First-principles data

At the r2SCAN level, SrSnAs₂O₆ (R3̄, No. 148) shows a computed energy band gap of 3.5 eV.